rhombohedral ordered InAs0.875Sb0.125 (No. 146) was studied in WC (remark: doubtful: the k-points may have missed a band edge, or a crossing of bands), where its calculated gap between filled and empty levels equals 0.035 eV.
Within revTPSS, B at the C position in trigonal Si5C (No. 164) (1 of 6 replaced) is found to have a density of states within about 0.4 eV of the Fermi level of 0.099 states/eV per atom.
tetragonal Tl2HgGeTe4 (No. 121) was studied in HSE06, where its calculated band gap equals 0.7 eV.
A film with its surfaces parallel to the (001) planes of ScPdIn2 (thickness: approx. 11 Å, indexing: ordered cell, substitution: Mg for outermost In) was studied in HSE06, where its calculated band gap equals 0.0 eV.
Within HSE06, monoclinic Ba5CaSi12 (No. 12) (long dopant–dopant distance) (remark: doubtful: it includes the strain energy of another functional's geometry) is found to have an interaction energy of the pair (negative for attraction) of -0.030 eV.
cubic Sc2RuCo(110) (No. 225) (film thickness 8.8 Å) was studied in AM05, where its density of states within about 0.2 eV of the Fermi level equals 1.126 states/eV per atom.
Within MACE-MPA-0+D3(BJ) (machine-learned potential), Ca2LaInSeS3 (Pm) is found to have a shear modulus (Hill average) of 20.75 GPa, a Young's modulus (Hill average) of 52.53 GPa, a highest zone-centre vibration of the computed cell of 242.6 cm⁻¹, an energy of mixing from Ca2LaInSe4 and Ca2LaInS4 in the P2/m structure of -1.616 meV/atom, a Poisson's ratio (Hill average) of 0.266 and a longitudinal speed of sound in a polycrystal of 3.926 km/s.
A neutral Si vacancy (next to 6 Ru and 3 Zr) in ZrRuSi (Cc) (36-atom cell) was studied in HSE06 (remark: doubtful: the average over energy may be far from the value at the Fermi level itself, and can even change the other way), where its density of states within about 0.4 eV of the Fermi level equals 0.290 states/eV per atom.
Vanadium at the Sc position (4-fold site) in orthorhombic Sc5Co2Te (No. 69) (1 of 20 replaced) was studied in r2SCAN+SOC, where its density of states within about 0.4 eV of the Fermi level equals 0.852 states/eV per atom.
rhombohedral Ta2W2Mo(0001) (No. 166) (film thickness 13.7 Å) was studied in r2SCAN, where its work function equals 3.8 eV.
Within PBEsol, rhombohedral Au6Zn8Sn (No. 148) is found to have a lattice constant a of 7.562 Å and a lattice constant c of 15.97 Å.
Ge at the Si position (4-fold site) in tetragonal Sr2MgPd4Si3 (No. 115) (1 of 12 replaced) was studied in PBEsol, where its density of states within about 0.4 eV of the Fermi level equals 0.520 states/eV per atom.